| Formula | Space group | Method | Kurtz–Perry effective second-harmonic generation coefficient dKP [pm/V] | Maximum SHG coefficient d for parallel pump and harmonic polarizations [pm/V] | Miller's rule coefficient Δ [pm/V] |
|---|---|---|---|---|---|
| HgBeTe₂ | Cm | r²SCAN | 82.1 | 130 | 0.132 |